According to r2SCAN, an Au_i center in monoclinic HfO2 (P21/c, No. 14) (total spin moment of 0 μB in the +3 charge state and 1 μB in the +2 charge state) (remark: one charge is never the lowest (negative U)) has a configuration-coordinate difference ΔQ between the q = +3 and q = +2 equilibrium geometries of 2.17 amu^½ Å and a maximum displacement of any atom between the q = +3 and q = +2 geometries of 0.14 Å.